Computed values

HSE06 hybrid DFT predicts that an N vacancy with added H near the interface of Si3N4 on the polar faces of Al0.25Ga0.75N (1.4 Å into the amorphous Si3N4 from interface 2, the N face, (000-1), of Al0.25Ga0.75N against Si3N4) (remark: one site in one model; the passivant doesn't stay bonded at the defect; its depth differs with its charge; not checked against measurements) has a binding energy of H relative to an interstitial H 5.7 Å into the amorphous Si3N4, E_F at the valence-band maximum of Al0.25Ga0.75N (positive = bound) of 1.34 eV.

RPBE//r²SCAN+rVV10 gives the etch step (*O)3SiCl + HF(g) → (*O)2SiClF + *OH (HF breaking the Si-O back bond) on α-cristobalite SiO2(101) with 4.9 Cl per nm² (1.63 nm² cell) (remark: r2SCAN+rVV10 missed its lab check on barriers) a reaction barrier measured from the adsorbed initial state of 1.29 eV, a ΔE‡ measured from the separated reactants of 1.42 eV, a reverse barrier of 0.24 eV and an overall reaction barrier, taken as the greatest climb from any state to one after it of 1.42 eV.

DFT (PBEsol) gives a single Co adatom on bare monoclinic WO3(001) (unreacted with the surface) (remark: the same calculation in r2SCAN+rVV10 missed its lab check; may include a change of the surface itself; an atom lies within the surface) an energy required to remove the adatom from the surface to vacuum as a free atom of 4.44 eV.

RPBE ΔSCF on r²SCAN+rVV10 geometries predicts that an O atom (bonded to C and Si; O-C 1.47 Å, O-Si 1.66 Å) of intact adsorbed Si(OEt)4 on pristine Al(111) (at a coverage of 0.91/nm²) (remark: not checked against measurements; the hole is probably overscreened in this small cell) has a core-level O 1s binding-energy shift (relative to O bonded to C and Si in gaseous Si(OEt)4, after adding the adsorbate-free surface's work function) of -0.01 eV.

HSE06 hybrid DFT gives wz-Zn0.67Mg0.33O with In and compensating vacancies on 4.17% and 2.08% of the cation lattice sites, respectively (stress-free, Zn29Mg16In2O48 SQS supercell, one configuration) (remark: not checked against measurements) a static dielectric constant perpendicular to c at fixed strain of 7.11 and an ε_33^S (static) of 10.24.

r2SCAN meta-GGA gives MgZnO2 (Pmc21) with Al on 3.12% of the Mg sites (6.6×10²⁰ cm⁻³) (ordered alloy, periodic array of neutral dopants, at the undoped r2SCAN lattice, no spin-orbit coupling) (remark: not checked against measurements) an E_F − E_C (rigid-band approximation, undoped host at the same electron concentration) of 0.752 eV and a rigid-band density of states at the Fermi level of the undoped host at the same electron concentration of 1.6e+21 per eV per cm³.

r2SCAN meta-GGA predicts that an O atom (bonded to 3 In; 2.89 Å from the defect) at an O vacancy holding two H (charge 0; as two H on metals; the missing O was bonded to 3 In; nearest metals In at 1.8 Å, In at 2.2 Å, In at 2.3 Å, In at 3.1 Å and In at 3.3 Å) in amorphous In-Zn oxide (In:Zn = 5:1) (remark: such values missed their lab check; a learned potential made the glass; includes a lasting rearrangement of the glass) has a NQCC C_Q for ¹⁷O of 5.73 MHz and an electric-field-gradient (EFG) asymmetry η of 0.18.

RPBE//r²SCAN+rVV10 predicts that the reaction PH2C(CH3)3(g) → PHC(CH3)3* + H* (dissociative adsorption; PHC(CH3)3 goes to the Ga atom and H to the As atom) at the two atoms of one dimer (bare Ga and bare As) on bare GaAs(001)-c(4×4)α (the block's central dimer, A_cell = 1.28 nm²) (remark: r2SCAN+rVV10 missed its lab check on barriers) has an activation energy with respect to the adsorbed reactant of 1.30 eV, an apparent barrier referenced to separated reactants of 0.98 eV and a reverse barrier of 0.70 eV.

binary-encounter-Bethe (BEB) theory on G0W0 levels//ωB97X-D3(BJ) gives gaseous GaHF (name: fluorohydridogallium) (remark: not checked against measurements) an electron collisional ionisation rate coefficient in a Maxwellian plasma with kT_e = 2 eV of 1.4e-16 m³/s, an electron collisional ionisation rate coefficient in a Maxwellian plasma with kT_e = 3 eV of 1e-15 m³/s, an electron collisional ionisation rate coefficient in a Maxwellian plasma with kT_e = 5 eV of 6e-15 m³/s and an electron collisional ionisation rate coefficient in a Maxwellian plasma with kT_e = 10 eV of 3.1e-14 m³/s.

rev-vdW-DF2//r²SCAN+rVV10 predicts that the reaction 1/2 N2(g) → N(surface) on bare Ru(10-10) following nitrogen adsorption, 1.1 × 10¹⁴ cm⁻² N added (simulation cell with a 0.92 nm² cross-section parallel to the surface) (remark: r2SCAN+rVV10 missed its lab check; r2SCAN+rVV10's magnetism here may be an artefact) has a mean ΔE_rxn from zero up to this coverage of -0.75 eV.

rev-vdW-DF2//r²SCAN+rVV10 predicts that the removal of one surface atom as IrF4(g) on Ir(111), with a quarter layer of O in fcc hollows (2×2), after adsorbing 11.8 F per nm² (1.02 nm² cell) (remark: not checked against measurements; a rebuilt layer, which a real surface needn't reach; an upper bound; r2SCAN+rVV10's magnetism here may be an artefact) has an energy cost of removal at the easiest site found, with any ligands abstracted from the surface of 2.05 eV.

rev-vdW-DF2 gives the reaction Mo((CH3)3CN)2Cl2* → Mo((CH3)3CN)Cl2* + (CH3)3CN* on Mo(110) precovered with 3.4 C2H5 per nm² (1.75 nm² of surface per periodic cell) a breaking Mo-N bond distance at the TS of 2.98 Å, an abs(ν_imag) at the TS, rigid slab of 45 1/cm, a Bader charge on the adsorbate in the transition state (net) of -2.36 e and a ZPE correction to the forward barrier of -0.01 eV.

DD-PBE0 on HSE06 geometries gives In on Hf's site next to Y on Hf's site in monoclinic HfO2 in P21/c (charge -1, spin 1/2, about C1 symmetry, nucleus: Hf with 7 O at 2.03 to 2.24 Å, 2.13 Å from the atom with the most spin) (remark: this charge is never the stable one) an integrated spin magnetization in the atom's Voronoi volume of -0.010 electrons.

DFT (PBEsol) gives polar o-HfO2 co-doped on the cation sublattice with Ba (3.12%) and Mo (3.12%) (no applied stress, one quasirandom Hf30BaMoO64 supercell, single-domain homogeneous reversal by way of the T phase (P4_2/nmc)) (remark: the same calculation in r2SCAN+rVV10 missed its lab check; real films switch at far lower fields) an E_c,int from the path's maximum slope, forward direction of 12.4 MV/cm and an intrinsic coercive field for backward switching, from the steepest slope of the energy path of 12.4 MV/cm.

HISS predicts that a fluorine-for-oxygen substitution in hexagonal La2O3 (6-coordinate O site, mean O–La bond length 2.73 Å, spin-only moments 0 μB (charge +1) and 1 μB (charge 0)) (remark: such values missed their lab check) has a structural relaxation energy of the q = +1 state from the atomic positions of the q = 0 state of 1.08 eV, a Huang–Rhys factor in charge state +1, starting from the geometry of charge state 0 of 30, an effective phonon energy ħΩ in charge state +1, along the +1/0 configuration coordinate of 30 meV and an effective phonon energy ħΩ in charge state 0, along the +1/0 configuration coordinate of 28 meV.

r²SCAN+rVV10 with HSE06 band edges predicts that a calcium-for-aluminum substitution in AlSb (under the most favourable growth conditions for the dopant, Δμ_Ca = -2.25 eV and Δμ_Al = -0.48 eV relative to the elemental phases) (remark: not checked against measurements) has a ΔE_f(q = 0) with the Fermi energy at the VBM of 2.31 eV, a ΔE_f(q = -1) with the Fermi energy at the VBM of 2.69 eV and a formation energy ΔE_f with the Fermi level at the center of the bandgap of 1.82 eV.

transition-state theory on PBEsol with r²SCAN+rVV10's prefactor gives a single Bi adatom at an A step (with a square microfacet) of Zn(0001) (remark: the same calculation in r2SCAN+rVV10 missed its lab check on barriers; only a scale, as the barrier is under 3 kT) a downhill hop rate across the step edge, per path, 25 °C of 3.5e+11 s⁻¹, a downhill hop rate across the step edge, per path, 100 °C of 4.6e+11 s⁻¹, a downhill hop rate across the step edge, per path, 250 °C of 6.3e+11 s⁻¹ and a downhill hop rate across the step edge, per path, 400 °C of 7.5e+11 s⁻¹.

RPBE ΔSCF on r²SCAN+rVV10 geometries gives a surface Si atom (bonded to 3 Co and 3 Si, and to Ti of the adsorbate; level with the adsorbate-free surface's top heavy atom) beside intact adsorbed TiBr4 on adsorbate-free CoSi2(111) cut to expose an intact Si-Co-Si sandwich layer (at a coverage of 0.91/nm²) (remark: its lab check passed, but had no case like this; partly dissociated, with a bond stretched by over 18%; at best metastable, as a reacted form is lower) a Si 2p3/2 core-level binding energy (CLBE, Fermi-level reference, aligned to one measured peak) of 98.98 eV and a ΔBE(Si 2p3/2) vs. the substrate peak of -0.52 eV.

PBEsol at r²SCAN's lattice predicts that B on Si's site next to B on Si's site in 4H-SiC in P63mc (4H polytype, charge 0, C1 symmetry) has a shortest B–C bond length at the defect of 1.614 Å and a mean B–C distance over 3 neighbors of the defect B with the longer nearest-C distance of 1.637 Å.

r2SCAN meta-GGA predicts that La-doped polar orthorhombic HfO2 (Pca2₁) with La on 6.25% of cation sites and charge-compensating vacancies on 1.56% of O sites ((111) film, equibiaxial strain +2%, one SQS realization (Hf30La2O63), lowest unconstrained path found for polarization switching in 32 f.u.) (remark: not checked against measurements) has an activation barrier for ferroelectric switching of 38.2 meV per formula unit.

DFT (PBEsol) gives anatase TiO2 co-doped with 2 Mg and 4 Sb on Ti sites per 12 formula units (minimum-energy configuration among those examined, no residual stress, sp. gr. P-1) (remark: not checked against measurements) a lowest non-acoustic phonon frequency at the gamma point (36-atom cell, LO-TO splitting omitted) of 97 1/cm and a frequency of the highest zone-center optical mode (36 atoms per cell, no LO/TO splitting) of 822 1/cm.

HSE06 on r²SCAN geometries predicts that the metal atom (of those within 4 Å) whose 1s level changes most at an O vacancy (charge +2) in InGaZnO4 with an amorphous structure (remark: such values missed their lab check; a learned potential made the glass; some sites include a lasting rearrangement of the glass) has a ⁶⁷Zn nuclear quadrupole coupling constant C_Q (mean absolute value, 36 sites with Zn in that position) of 36.5 MHz, a minimum magnitude of the ⁶⁷Zn quadrupolar coupling constant C_Q over 36 sites where that atom is Zn of 11.6 MHz, a largest absolute ⁶⁷Zn quadrupole coupling constant C_Q among 36 sites occupied by Zn of 59.0 MHz, a site-to-site variation in the absolute ⁶⁷Zn quadrupole coupling constant C_Q (1σ, 36 zinc sites) of 14.2 MHz, a mean absolute value of C_Q(Zn-67) over the 13 sites bonded to 3 O of 51.2 MHz and a mean absolute value of C_Q(Zn-67) over the 23 sites bonded to 4 O of 28.2 MHz.

r²SCAN on HSE06 geometries gives the complex formed by a beryllium-for-gallium substitution and a carbon-for-oxygen substitution in β-Ga2O3 in #12 (charge 0, spin 1/2, on the Ga site with 4 O at a mean 1.84 Å and the O site with 3 Ga at a mean 1.87 Å, about C1 symmetry, nucleus: Ga with 4 O at 1.83 to 1.87 Å, 4.75 Å from the atom with the most spin) (remark: this charge is never the stable one; the isotropic part lacks core polarization; in a test radical the isotropic part was over 25% off the all-electron value) a Fermi contact term for ⁶⁹Ga of 26.1 MHz and a ⁶⁹Ga anisotropic hyperfine parameter b (A∥ = a + 2b) of 1.46 MHz.

PBE0-D3(BJ)/SMD//B3LYP-D4 predicts that the aqueous cleavage of the Si-Si bond of SiH2-Si on an edge of a ten-atom cage cut from silicon and capped with H, as on a (100) face (a cluster model of silicon) by NH2O⁻ (3 further explicit waters, etchant at 1 mol/L, associative path) (remark: this method missed its lab check) has a ΔG(separated reactants → reactant complex) at 25 °C of 32.4 kJ/mol, a ΔG‡(TS1) vs. separated reactants (Si–O formation, 25 °C) of 33.3 kJ/mol, a Gibbs free energy of the first intermediate (adduct) relative to the separated reactants at 25 °C of 5.4 kJ/mol, a free energy of the Si–Si cleavage transition state TS2 at 25 °C relative to the reactants at infinite separation of 49.1 kJ/mol, a ΔG of the second intermediate vs. separated reactants (bond broken, new group bound to the center, 25 °C) of 14.5 kJ/mol and a relative Gibbs energy of IM3 at 25 °C (bond broken, new group bound to the center, separated reactants = 0) of 56.0 kJ/mol.

ωB97M-V/SMD//B3LYP-D4 with no outer waters predicts that the Ge(C7H4O3)(OH)4²⁻ ion in water solution (octahedral, singlet, ligand bound by 1 carboxyl O and 1 phenolic O; ligand, in any protonation state: salicylate) has an orbital energy of the HOMO of -8.080 eV, a LUMO energy (may be a diffuse state) of 0.879 eV, a ΔG_solv (implicit solvent) of -823.0 kJ/mol and an electric dipole moment with respect to the center of mass of 12.46 D.

r2SCAN meta-GGA gives an O atom (bonded to 3 In and 1 Ga; 3.09 Å from the defect) at an O vacancy (charge 0; the missing O was bonded to 1 In and 2 Ga; nearest metals Ga at 1.7 Å, In at 1.8 Å, Ga at 2.4 Å, Ga at 3.4 Å and Ga at 3.4 Å) in non-crystalline In-Ga oxide of metal composition In:Ga = 1:2 (remark: such values missed their lab check; a learned potential made the glass; it may ionize in a larger cell) a NQCC C_Q for ¹⁷O of -2.84 MHz and an electric-field-gradient (EFG) asymmetry η of 0.45.

HSE06 on r²SCAN geometries predicts that a single extra Rh atom in B- and P-containing silicate glass (BPSG) with 3 B and 2 P per 14 Si (charge q = -1, E_F − E_VBM = E_g/2, mean of the per-cell minimum-energy sites) (remark: not checked against measurements; the glass is a bond-switching model) has a solution energy relative to an isolated Rh atom of -0.26 eV.

ωB97M-V/SMD//B3LYP-D4 gives the second intermediate formed when F⁻ cleaves the Si-Si bond of SiH(SiH3)2-SiH3 (cluster model of silicon) in water (4 further explicit waters, etchant at 1 mol/L, associative path; at this point: with the bond broken and a new group on the center) a Si–Si(leaving group) Wiberg bond index of 0.07, a partial charge on the central Si from IAO population analysis of 0.66 e, a leaving Si atom charge (IAO) of -0.23 e and a WBI(Si–F, new bond) of 0.52.

r2SCAN meta-GGA predicts that Zn2SnO4 (P4122) with 25% Ti substitution for Sn (3.1×10²¹ cm⁻³) (periodic array of neutral dopants, at the undoped r2SCAN lattice, site symmetry 2) (remark: not checked against measurements) has a mean nearest-neighbour distance of titanium of 2.007 Å, a distance from Ti to its closest neighboring atom of 1.874 Å, a longest bond length around Ti of 2.148 Å, a Ti off-center displacement of 0.11 Å and an average first-shell distance around the replaced atom in the undoped lattice of 2.076 Å.

binary-encounter-Bethe (BEB) theory on Hartree-Fock orbitals with an ωB97M-V threshold gives gaseous Fe(CO)4(NMe3) (name: tetracarbonyl(trimethylamine)iron) (remark: not checked against measurements; its ionization threshold is unsure) a total electron-impact ionization cross section at 50 eV of 20.1 Å², a total electron-impact ionization cross section at 70 eV of 22.6 Å², a total electron-impact ionization cross section at 100 eV of 23.2 Å², a total electron-impact ionization cross section at 200 eV of 20.0 Å², a total electron-impact ionization cross section at 500 eV of 12.6 Å² and a total electron-impact ionization cross section at 1000 eV of 7.86 Å².

r2SCAN meta-GGA gives an O atom (bonded to 1 Ga and 2 Zn at 1.82 to 1.94 Å) (the lower in coupling of 2 such) in non-crystalline Ga-Zn oxide of metal composition Ga:Zn = 1:1 (defect-free, melt-quenched sample 5) (remark: such values missed their lab check; a learned potential made the glass) a NQCC C_Q for ¹⁷O of 5.03 MHz and an electric-field-gradient (EFG) asymmetry η of 0.15.

HSE06 on r²SCAN geometries gives a Zn atom (bonded to 3 O and 1 H; to 4 O without the defect; 1.84 Å from the defect) at an O vacancy with one H 3.0 Å away (charge -1; as H on metal; the missing O was bonded to 1 Ga and 2 Zn; the metals nearest to the vacant site are Ga at 1.6 Å, Zn at 1.7 Å, Zn at 2.0 Å, Zn at 3.0 Å and Zn at 3.2 Å) in amorphous In-Ga-Zn-O (In:Ga:Zn = 5:1:3) (remark: such values missed their lab check; a learned potential made the glass; it may ionize in a larger cell; metals trap two of the electrons, and in HSE06 such forms are almost never as stable as charge +1) a ⁶⁷Zn quadrupole coupling C_Q (eQV_zz/h) of 32.8 MHz.